According to hybrid DFT (HSE06), oxygen vacancy (V_O) close to the interface between amorphous Al2O3 and amorphous InGa3Zn2O8 (interface 2, depth 4.0 Å into a-Al2O3, 3 aluminum neighbors) (remark: one site in one model; one charge is only metastable; the defect moves or rebonds away from this site; a lower structure may be missing; this method missed its lab check; includes rebonding) has a vertical charge transition level above the VBM of amorphous InGa3Zn2O8 (charge +1 → +2) of 0.47 eV and a total mass-weighted displacement, +2/+1 of 18.1 amu^½ Å.
At the hybrid DFT (HSE06) level, oxygen vacancy (V_O) close to the interface between amorphous HfO2 and amorphous InGa3Zn2O8 (at a depth of 1.4 Å in amorphous InGa3Zn2O8 from interface 1, with 2 Ga and 1 Hf nearest neighbors) (remark: one site in one model; one charge is only metastable; includes a wider rearrangement of the stack; not converged with the cell's size; a lower structure may be missing; this method missed its lab check; includes rebonding) shows a vertical charge transition level above the VBM of amorphous InGa3Zn2O8 (charge +1 → +2) of 1.47 eV, an E_relax after vertical transition (+1 → +2) of 2.75 eV and a total mass-weighted displacement, +2/+1 of 30.2 amu^½ Å.